Q: What does RPBE//r2SCAN+rVV10 give for the etch step H(g) → H (on the site's neighbour N), with the surface's Si-N parted (the first reaction of H• near the Si-N back bond of (*N)2SiF2; once the site has reacted with 1 HF) on amorphous Si3N4 terminated with 4.3 F atoms and 4.3 NH groups per nm² (near the site: one N that starts bonded to Si at 1.72, Si at 1.74 and Si at 1.77 Å, 1.16 nm² cell) (remark: not checked against measurements; its edge-sharing tetrahedra may be unusually reactive; one patch of a glass that a learned potential made; one site of one small amorphous model; the surface is metastable, as it has a lower form)?
A: The E(product) − E(separated reactants) is -0.25 eV.

Task: estimate the RPBE//rev-vdW-DF2 result for CH3OH(a) → CH3O(a) + H(a) on HfN(100)-Hf/N (remark: not checked against measurements).
Answer: ΔE_rxn (species adsorbed separately) -1.59 eV

Q: What does HSE06-D3(BJ)//r2SCAN+rVV10 with a CCSD(T) cluster correction give for the reaction O-H* + O-As(NMe2)2* → (O)2As(NMe2)* + HNMe2 (later ligand exchange; following O-H* + As(NMe2)3 → O-As(NMe2)2* + HNMe2; the grafted As is bonded to one O of the surface) on OH-terminated amorphous SiO2 (4.1 OH nm⁻²) (simulation cell of area 1.45 nm²) (remark: not checked against measurements; one patch of a glass that a learned potential made)?
A: The ΔE_rxn (to separated products) is 0.57 eV, the energy change to the adsorbed products, before desorption is 0.36 eV and the E_des of the gas-phase product is 0.22 eV.

Task: estimate the optB88-vdW//rev-vdW-DF2 result for the reaction PH2* → PH* + H* on Rh(100) (remark: not checked against measurements).
Answer: ΔE_rxn (species adsorbed separately) -1.34 eV